- Ga8Se7S (P3m1): PET-MAD-S 1.6+D3(BJ) (machine-learned potential) volume per atom 24.0 A^3/atom